Mg₃Hg₃Se₅S (space group Cm)
functional: GGA-PBE
atomic volume: 28 Å^3/atom

SrIn₂S₄ (space group Cccm)
functional: PET-OMat-S+D3(BJ) (machine-learned potential)
E_f: -1.2 eV atom⁻¹

GaAlN₂ (space group P3m1), neutral Al interstitial (Alᵢ), 36-atom simulation cell
functional: GGA-PBE
maximum change in position of a host atom: 1.171 Å

Ge₂Sn₆PO₁₅ (space group Pmm2)
functional: SCAN
largest atomic spin magnetic moment: 0.400 μ_B